DFT results

At the r²SCAN level, VB4 (Immm) shows a volume of 7.8 Å³ per atom. According to r²SCAN+SOC, Sc3Pd2Ni (P4/mmm) (-3% strain along [110], no Poisson relaxation) has an electronic DOS in a window of about ±0.2 eV centered on the Fermi energy of 0.573 states/eV per atom and a σ_uniaxial (tensile > 0) of -5.716 GPa. According to CAM-B3LYP, Cd6SeS3Te2 (C2) (+3.6% shear strain between [100] and [010]) has a calculated Eg^dir of 4.055 eV. According to vdW-DF-C09, Pd3B2 (R-3c) has an electronic DOS in a window of about ±0.2 eV centered on the Fermi energy of 0.175 states/eV per atom. According to PBEsol, CoNiAg4 (P4/mmm) (in the unit cell of CoNiCu4) has an electronic DOS in a window of about ±0.2 eV centered on the Fermi energy of 0.622 states/eV per atom, a spin polarisation in the vicinity of the Fermi level of -46.31 % and a maximum spin magnetic moment on a single atom of 1.351 μB. Measurements on Li2ZnGeS4 (α, orthorhombic) find a band gap of 4.07 eV. At the r²SCAN+SOC level, Li2ZnGeS4 (I-42m) shows a calculated electronic band gap of 2.62 eV. At the r²SCAN level, BaAg2SiS3Se (Cm) shows a unit cell dimension a of 8.162 Å, a b of 9.602 Å, a c of 6.309 Å, a theoretical density of 4.837 g/cm³, a ⟨dNN⟩ of 2.401 Å and a β (conventional cell) of 129.4 degrees. According to MACE-MPA-0 (machine-learned potential), K2NbRuO6 (P4/mmm) (remark: without LO-TO splitting) has an ω_max(Γ) of 751 cm^-1.